Simulation summary

When a C atom (in C3H9Si; bonded to 3 H and Si; C-Si 1.87 Å) of reacted SiMe3Cl (split into C3H9Si (on O) and Cl (on Zr)) on (001) facet of monoclinic-phase ZrO₂, fluorinated to 7.5 bridging F per nm² (coverage 0.93 per nm²) is calculated with r²SCAN ΔSCF on r²SCAN+rVV10 geometries (remark: not checked against measurements; other products may be lower), the core-level C 1s binding-energy shift (relative to C bonded to 3 H and Si in gaseous SiMe3Cl) is -0.62 eV, the initial-state part of the C 1s shift (relative to C bonded to 3 H and Si in gaseous SiMe3Cl) is 0.65 eV and the final-state (screening) part of the C 1s shift (relative to C bonded to 3 H and Si in gaseous SiMe3Cl) is -1.27 eV.
When a C atom (bonded to 3 Si at 1.79 to 1.80 Å; 2.3 Å from the defect's centre; 1.0 Å into the 4H-SiC from the interface at the Si face (0001) of 4H-SiC) at a Si vacancy with added 3 H (charge -1; 3.4 Å into the 4H-SiC from the interface at the Si face (0001) of 4H-SiC) in a stack of SiO2 on the polar faces of 4H-SiC is calculated with r²SCAN ΔSCF on HSE06 geometries (remark: atoms' shifts narrowly missed their lab check; one small model of the interface), the core-level C 1s binding-energy shift (relative to the mean line inside the 4H-SiC without the defect) is -1.85 eV.
We ran r²SCAN ΔSCF on r²SCAN+rVV10 geometries on a C atom (in C4H10AlO; bonded to 3 H and Al) of the adsorbed product of the step O-H* + AlMe2(OiPr) → O-AlMe(OiPr)* + CH4 on hydroxylated monoclinic HfO2(-111), with 2.3 terminal OH, 2.3 bridging OH and 2.3 H2O per nm² (coverage 0.76 per nm²) (remark: not checked against measurements; the product may have lower forms) and found that its core-level C 1s binding-energy shift (relative to C bonded to 3 H and Al in gaseous AlMe2(OiPr)) is -0.95 eV, its initial-state part of the C 1s shift (relative to C bonded to 3 H and Al in gaseous AlMe2(OiPr)) is -0.11 eV and its final-state (screening) part of the C 1s shift (relative to C bonded to 3 H and Al in gaseous AlMe2(OiPr)) is -0.84 eV.
We ran PBEsol ΔSCF on r²SCAN geometries on the N_C–Mg_C pair in diamond (C) (charge -1, atom: C with 3 C at 1.48 Å and 1 Mg at 1.83 Å, 1.8 Å from the defect) (remark: such values missed their lab check; one k-point can split like atoms by about 0.3 eV) and found that its core-level C 1s binding-energy shift (relative to the perfect crystal) is -3.82 eV.
We ran r²SCAN ΔSCF on r²SCAN+rVV10 geometries on a C atom (bonded to 3 C and Ru; C-C 1.41 to 1.49 Å, C-Ru 2.28 Å) of intact adsorbed (2,4-dimethylpentadienyl)(ethylcyclopentadienyl)ruthenium on clean RuAl(110) (coverage 1.00 per nm²) (remark: not checked against measurements; partly dissociated, with a bond stretched by over 18%) and found that its core-level C 1s binding-energy shift (relative to C bonded to 3 C and Ru in gaseous Ru(EtCp)(dmpd), 1.42, 1.43, 1.50 and 2.23 Å from its heavy neighbours, after adding the adsorbate-free surface's work function) is -0.63 eV, its initial-state part of the C 1s shift (relative to C bonded to 3 C and Ru in gaseous Ru(EtCp)(dmpd), 1.42, 1.43, 1.50 and 2.23 Å from its heavy neighbours, after adding the adsorbate-free surface's work function) is 1.69 eV and its final-state (screening) part of the C 1s shift (relative to C bonded to 3 C and Ru in gaseous Ru(EtCp)(dmpd), 1.42, 1.43, 1.50 and 2.23 Å from its heavy neighbours, after adding the adsorbate-free surface's work function) is -2.32 eV.
We ran PBEsol ΔSCF on r²SCAN+rVV10 geometries on a C atom (bonded to H and 2 C; C-C 1.40 to 1.46 Å) of intact adsorbed Pt(MeCp)Me3 on bare cubic TaN(100), distorted (coverage 0.65 per nm²) (remark: not checked against measurements; the thin slab distorts; the surface is metastable, as it has a lower form; partly dissociated, with a bond stretched by over 18%; the slab is probably too thin, so it may be 0.4 eV off) and found that its core-level C 1s binding-energy shift (relative to C bonded to H, 2 C and Pt in gaseous Pt(MeCp)Me3, 1.41, 1.43 and 2.33 Å from its heavy neighbours, after adding the adsorbate-free surface's work function) is -2.23 eV.
We ran r²SCAN ΔSCF on r²SCAN+rVV10 geometries on a C atom (in C6H18N3Si; bonded to 3 H and N; 3.9 Å above the adsorbate-free surface's top heavy atom) of reacted SiH(NMe2)3 (split into C6H18N3Si (on Ta) and H (on Ta)) on bare Ta(110) surface (coverage 0.81 per nm²) (remark: not checked against measurements; other products may be lower) and found that its core-level C 1s binding-energy shift (relative to C bonded to 3 H and N in gaseous SiH(NMe2)3, after adding the adsorbate-free surface's work function) is -0.55 eV, its initial-state part of the C 1s shift (relative to C bonded to 3 H and N in gaseous SiH(NMe2)3, after adding the adsorbate-free surface's work function) is 1.20 eV and its final-state (screening) part of the C 1s shift (relative to C bonded to 3 H and N in gaseous SiH(NMe2)3, after adding the adsorbate-free surface's work function) is -1.75 eV.
We ran PBEsol ΔSCF on r²SCAN+rVV10 geometries on a C atom (in C4H10AlO3; bonded to 3 H and C) of the adsorbed product of the step O-AlEt2* + O3 → O-AlEt(CH2CH2-OOOH)* (earlier: AlEt3 monomer binds at O-H and loses Et as C2H6) on hydroxyl-terminated α-Al₂O₃(0001) at a bridging OH coverage of 15.3 nm⁻² (coverage 0.73 per nm²) (remark: not checked against measurements; the product may have lower forms) and found that its core-level C 1s binding-energy shift (relative to C bonded to 3 H and C in gaseous AlEt3) is -1.78 eV.
We ran RPBE ΔSCF on r²SCAN+rVV10 geometries on a C atom (in a molecule with no bond to the surface; bonded to 3 H and Si; one of 3 alike) of intact adsorbed SiMe3(NEt2) on Ru(0001), with a full layer of H in fcc hollows (coverage 0.99 per nm²) (remark: not checked against measurements; at best metastable, as a reacted form is lower; the hole is probably overscreened in this small cell; a charge-transfer final state, so the main line may lie higher) and found that its core-level C 1s binding-energy shift (relative to C bonded to 3 H and Si in gaseous SiMe3(NEt2), after adding the adsorbate-free surface's work function) is -0.24 eV.
When a C atom (in CH3O; bonded to 3 H and O) of reacted MeOH (split into CH3O (on Si) and H (on C)) on bare 4H-polytype SiC(112̄0) (coverage 0.93 per nm²) is calculated with HSE06 ΔSCF on r²SCAN+rVV10 geometries (remark: not checked against measurements; other products may be lower), the core-level C 1s binding-energy shift (relative to C bonded to 3 H and O in gaseous MeOH) is -1.45 eV.
When a C atom (bonded to H, 2 C and Zr; one of 5 alike) of intact adsorbed ZrCp(NMe2)3 on clean C54-TiSi₂(001) (coverage 0.64 per nm²) is calculated with r²SCAN ΔSCF on r²SCAN+rVV10 geometries (remark: not checked against measurements; the thin slab distorts; the surface is metastable, as it has a lower form; at best metastable, as a reacted form is lower; a charge-transfer final state, so the main line may lie higher), the core-level C 1s binding-energy shift (relative to C bonded to H, 2 C and Zr in gaseous ZrCp(NMe2)3, after adding the adsorbate-free surface's work function) is -0.79 eV and the final-state (screening) part of the C 1s shift (relative to C bonded to H, 2 C and Zr in gaseous ZrCp(NMe2)3, after adding the adsorbate-free surface's work function) is -1.70 eV.
We ran RPBE ΔSCF on r²SCAN+rVV10 geometries on a C atom (bonded to H and 2 C, and to Mo of the surface; C-C 1.44 to 1.45 Å, C-surface Mo 2.61 Å) of intact adsorbed NiCp2 on bare Mo(110) surface (coverage 0.89 per nm²) (remark: not checked against measurements; partly dissociated, with a bond stretched by over 18%; at best metastable, as a reacted form is lower) and found that its core-level C 1s binding-energy shift (relative to C bonded to 4 H in gaseous CH4, after adding the adsorbate-free surface's work function) is -1.94 eV.
We ran HSE06 ΔSCF on r²SCAN+rVV10 geometries on a C atom (in a molecule with no bond to the surface; bonded to H, 2 C and Co; one of 5 alike) of intact adsorbed CoCp(CO)2 on amorphous InGaZnO4 with 6.9 OH per nm² (coverage 0.86 per nm²) (remark: not checked against measurements; one small patch, and a learned potential made the glass; the surface is metastable, as it has a lower form) and found that its core-level C 1s binding-energy shift (relative to C bonded to H, 2 C and Co in gaseous CoCp(CO)2) is -0.56 eV.
We ran HSE06 ΔSCF on r²SCAN+rVV10 geometries on a C atom (in C12H29O4Zr; bonded to 3 H and C; one of 8 alike) of reacted Zr(OiPr)4 (turned into C12H29O4Zr (with H from the slab, on O)) on α-cristobalite SiO₂ (101) with silanol number αOH = 4.9 nm⁻² (single silanols) (coverage 0.61 per nm²) (remark: not checked against measurements; other products may be lower) and found that its core-level C 1s binding-energy shift (relative to C bonded to 3 H and C in gaseous Zr(OiPr)4) is -0.37 eV.
We ran PBEsol ΔSCF on r²SCAN+rVV10 geometries on a C atom (in C7H10Ru; bonded to H, 2 C and Ru; one of 4 alike) of the adsorbed product of the step Si-H* + Ru(EtCp)(dmpd) → Si-Ru(EtCp)* + Hdmpd (dmpd = 2,4-dimethylpentadienyl) on silicon (100) surface in the 2×1 reconstruction with one hydrogen atom bonded to each dimer atom (coverage 0.85 per nm²) (remark: not checked against measurements; the product may have lower forms) and found that its core-level C 1s binding-energy shift (relative to C bonded to H, 2 C and Ru in gaseous Ru(EtCp)(dmpd), C-C 1.43 Å, C-Ru 2.22 Å) is -0.22 eV.
When a C atom (in C2H6N; bonded to 3 H and N; one of 2 alike) of the adsorbed product of the step Ti(NMe2)4 → Ti(NMe2)3* + NMe2* on O-covered W(110) (0.50 ML, threefold sites, 2×1) (coverage 0.88 per nm²) is calculated with r²SCAN ΔSCF on r²SCAN+rVV10 geometries (remark: not checked against measurements; the product may have lower forms), the core-level C 1s binding-energy shift (relative to C bonded to 3 H and N in gaseous Ti(NMe2)4, a mean over 8 such atoms, after adding the adsorbate-free surface's work function) is -0.51 eV, the initial-state part of the C 1s shift (relative to C bonded to 3 H and N in gaseous Ti(NMe2)4, a mean over 8 such atoms, after adding the adsorbate-free surface's work function) is 1.56 eV and the final-state (screening) part of the C 1s shift (relative to C bonded to 3 H and N in gaseous Ti(NMe2)4, a mean over 8 such atoms, after adding the adsorbate-free surface's work function) is -2.07 eV.
When a C atom (in C4H10AlO; bonded to H, O and 2 C) of the adsorbed product of the step AlMe2(OiPr) → AlMe(OiPr)* + Me* on bare Al(111) surface (coverage 0.91 per nm²) is calculated with PBEsol ΔSCF on r²SCAN+rVV10 geometries (remark: not checked against measurements; the product may have lower forms), the core-level C 1s binding-energy shift (relative to C bonded to H, O and 2 C in gaseous AlMe2(OiPr), after adding the adsorbate-free surface's work function) is -0.98 eV.
We ran r²SCAN ΔSCF on r²SCAN+rVV10 geometries on a C atom (in CH3Al; bonded to 3 H and Al, and to Ti of the surface) of the adsorbed product of the step AlMe2* → AlMe* + Me* (earlier: AlMe3 monomer dissociates at its bond to Me) on clean TiN(100) (coverage 0.86 per nm²) (remark: not checked against measurements; the program warned about the relaxation's electronic state; the product may have lower forms) and found that its core-level C 1s binding-energy shift (relative to C bonded to 3 H and Al in gaseous AlMe3, after adding the adsorbate-free surface's work function) is -2.80 eV, its initial-state part of the C 1s shift (relative to C bonded to 3 H and Al in gaseous AlMe3, after adding the adsorbate-free surface's work function) is -0.10 eV and its final-state (screening) part of the C 1s shift (relative to C bonded to 3 H and Al in gaseous AlMe3, after adding the adsorbate-free surface's work function) is -2.70 eV.
We ran r²SCAN ΔSCF on r²SCAN+rVV10 geometries on a C atom (in C5H7O2; bonded to H and 2 C) of reacted acetylacetone (enol) (split into C5H7O2 (on Zn) and H (on O)) on adsorbate-free wurtzite-type ZnO(101̄0) (coverage 0.75 per nm²) (remark: not checked against measurements; other products may be lower) and found that its core-level C 1s binding-energy shift (relative to C bonded to H and 2 C in gaseous Hacac) is -0.73 eV, its initial-state part of the C 1s shift (relative to C bonded to H and 2 C in gaseous Hacac) is 0.56 eV and its final-state (screening) part of the C 1s shift (relative to C bonded to H and 2 C in gaseous Hacac) is -1.29 eV.
We ran RPBE ΔSCF on r²SCAN+rVV10 geometries on a C atom (in C2H5N; bonded to 2 H and N) of the adsorbed product of the step NMe2* → MeN=CH2* + H* (earlier: NMe2 is adsorbed alone) on bare Cu(111) surface (coverage 1.14 per nm²) (remark: not checked against measurements; the product may have lower forms) and found that its core-level C 1s binding-energy shift (relative to C bonded to 3 H and N in gaseous HNMe2, after adding the adsorbate-free surface's work function) is -1.85 eV.
When a C atom (bonded to 3 H and N; 2.0 Å above the adsorbate-free surface's top heavy atom; one of 2 alike) of intact adsorbed HfCp(NMe2)3 on hydroxylated anatase TiO₂ (001) facet with 4.7 singly coordinated OH groups per nm² (coverage 0.78 per nm²) is calculated with PBEsol ΔSCF on r²SCAN+rVV10 geometries (remark: not checked against measurements; the real surface's full reconstruction is left out; at best metastable, as a reacted form is lower), the core-level C 1s binding-energy shift (relative to C bonded to 3 H and N in gaseous HfCp(NMe2)3) is -0.51 eV.
We ran HSE06 ΔSCF on r²SCAN+rVV10 geometries on a C atom (bonded to H and 2 C; one of 3 alike) of intact adsorbed pyridine on bare In0.5Ga0.5As(110) (coverage 0.69 per nm²) (remark: not checked against measurements; the alloy is an ordered stand-in; less sure, as electrons probably drifted into a level that the hole pulls down) and found that its core-level C 1s binding-energy shift (relative to C bonded to H and 2 C in gaseous pyridine, a mean over 3 such atoms) is -0.44 eV.
We ran PBEsol ΔSCF on r²SCAN+rVV10 geometries on a C atom (in C2F3O2; bonded to 2 O and C) of the adsorbed product of the step OH* + CF3COOH → O2CCF3* + H2O on In₂O₃(111) (bixbyite, hydroxylated, bridging OH: 3.4 nm⁻²) (coverage 0.56 per nm²) (remark: not checked against measurements; the product may have lower forms; less sure, as electrons probably drifted into a level that the hole pulls down) and found that its core-level C 1s binding-energy shift (relative to C bonded to 2 O and C in gaseous CF3COOH) is -3.07 eV.
We ran HSE06 ΔSCF on r²SCAN+rVV10 geometries on a C atom (in C5HF6O2; bonded to H and 2 C) of reacted hexafluoroacetylacetone (enol) (split into C5HF6O2 (on Cu) and H (on O)) on bare Cu2O(111) (coverage 0.81 per nm²) (remark: not checked against measurements; another termination may be more stable; the surface is metastable, as it has a lower form; includes a rearrangement of the slab; other products may be lower; less sure, as electrons probably drifted into a level that the hole pulls down) and found that its core-level C 1s binding-energy shift (relative to C bonded to H and 2 C in gaseous Hhfac) is -1.87 eV.